Calculated properties

rhombohedral LaO6Y3 (#146), strontium substitutional on lanthanum (SrLa), site fraction 1/4
functional: HSE06
calculated largest Eg near the Fermi energy: 5.610 eV
calculated energy gap between occupied and unoccupied states: 0.000 eV
net μ_spin per cell: 1 μ_B
largest single-site spin moment (m_max): 0.129 μ_B

Pt3Cu2Al10 (C2/m), neutral Al vacancy (site 2 of 5), 45-atom cell
functional: r2SCAN
average outward breathing displacement of the defect's nearest neighbours: -0.023 Å
maximum host-atom displacement Δr_max: 0.054 Å

(010)-oriented monoclinic CuTe3TiTl surface (#11), 5.8 Å thin film
functional: r²SCAN+SOC
density of states within about 0.2 eV of the Fermi energy: 0.531 states/eV per atom

orthorhombic Ni3Si4Ti (#26), neutral nickel-site vacancy (VNi) (12-fold site), supercell size: 32 atoms
functional: vdW-DF-cx
density of states within about 0.4 eV of the Fermi energy: 0.448 states/eV per atom

cubic Rh4ScTe4Y3 (#215)
functional: r2SCAN
formation enthalpy: -1.24 eV/atom

Al6Ge5 (R-3c), Sn substituting for Al, 1 in 24
functional: r²SCAN+rVV10
substitution energy E_sub: 1.02 eV

Ru2IrCuAl4 (P4/mmm), neutral Ir-on-Ru antisite (site 1 of 2), 32-atom cell, from the pure elements
functional: r2SCAN
energy of formation: -0.79 eV

(100)-oriented tetragonal CaGeRhSi2 surface (#107), 8.3 Å thin film
functional: SCAN+rVV10
remark: doubtful
density of states within about 0.2 eV of the Fermi energy: 0.480 states/eV per atom